Calculated properties

Task: estimate the r²SCAN result for InZn₂NO₂ (Cmc2₁).
Answer: formation energy -1.09 eV/atom